First-principles data

La2InGe2 (Pbam) was studied in r2SCAN meta-GGA, where its product of resistivity and electron mean free path along the least favourable axis equals 88.6 ×10⁻¹⁶ Ω m². RhIr2Ga8 (C2/m, no. 12) was studied in r2SCAN meta-GGA, where its product of resistivity and electron mean free path along the least favourable axis equals 31.4 ×10⁻¹⁶ Ω m². Within r2SCAN meta-GGA, TiTaAu (P4/nmm, no. 129) is found to have an average volume per atom of 17 Å³/atom. Within r2SCAN+U, CoTaO4 (C2/m, no. 12) is found to have a V_zz(Co) of 3.92 ×10²¹ V/m², a quadrupole asymmetry parameter for cobalt of 0.54, a magnitude of C_Q(Co) of 39.8 MHz, a max. NQR freq. (Co) of 8.27 MHz, a V_zz(Ta) of 8.18 ×10²¹ V/m² and a quadrupole asymmetry parameter for tantalum of 0.76. Pd5SbTe (P4/mmm) was studied in r2SCAN meta-GGA, where its elastic constant C11 equals 170 GPa, its elastic constant C12 equals 91.8 GPa, its elastic constant C13 equals 128 GPa, its elastic constant C33 equals 148 GPa, its elastic constant C44 equals 52.7 GPa and its elastic constant C66 equals 8.2 GPa. Ta4CoZn (P4/mcc, no. 124) was studied in r2SCAN meta-GGA, where its mean atoms-in-molecules (AIM) charge on Ta equals 0.61 e, its mean atoms-in-molecules (AIM) charge on Co equals -1.44 e and its mean atoms-in-molecules (AIM) charge on Zn equals -1.02 e. Within HSE06 hybrid DFT, Na2Cu(CO3)(SO4) (P21/m, no. 11) is found to have a magnitude of the largest Cu magnetic moment within atomic spheres of 0.71 μ_B. Eu7H12Br2 (P-6) was studied in r2SCAN meta-GGA, where its saturation magnetic polarisation J_s equals 1.78 T.